DFT results

1. triclinic Bi4Ta2O11 (space group P-1, No. 2): HSE06 with spin-orbit coupling Rashba-like share of the spin pattern at the bottom of the conduction band (HSE06 hybrid functional) 0.00 %, HSE06 VBM valley splitting 0.000 meV, difference between the minimum direct gap and the fundamental gap (HSE06+SOC) 0.04 eV